First-principles data

| crystal | space group | system | theory | remark | energy relative to the Pmm2 order [meV/atom] |
|---|---|---|---|---|---|
| InGaAl2N4 | Pm | - | LDA | doubtful: it includes the strain energy of another functional's geometry | 1.490 |
| Pb4SSe3 | No. 139 | - | PW91 | doubtful: it includes the strain energy of another functional's geometry | 0.247 |
| In2AlGaAs3Sb | No. 38 | ordering with Amm2 symmetry, 100% of pairs unlike | r²SCAN | doubtful: it includes the strain energy of another functional's geometry | 10.52 |
| Ga4AsSb3 | No. 38 | ordering with Amm2 symmetry, 42% of pairs unlike | MACE-MPA-0 (machine-learned potential) | - | 3.967 |
| AlPb2NbO6 | No. 107 | ordering with Amm2 symmetry, 100% of pairs unlike | rev-vdW-DF2 | doubtful: it includes the strain energy of another functional's geometry | -16.65 |
| HfZrCN | No. 31 | - | MACE-MPA-0 (machine-learned potential) | - | -1.329 |
| W2S3Se | No. 26 | - | PBE+rVV10L | doubtful: it includes the strain energy of another functional's geometry | -1.971 |
| TlGaPAs | No. 119 | - | GGA-PBEsol | - | 1.016 |
| In2SbAs | No. 115 | ordering with P-4m2 symmetry, 22% of pairs unlike | LDA | doubtful: it includes the strain energy of another functional's geometry | -2.225 |
| Ga3AlAsP2Sb | No. 6 | - | LDA | doubtful: it includes the strain energy of another functional's geometry | -11.58 |
| InAl3P2As2 | No. 24 | - | GFN1-xTB (tight binding) | - | -19.96 |
| WMoO6 | Cmcm | Cmcm order with 67% unlike pairs | GGA-PBE | - | 2.454 |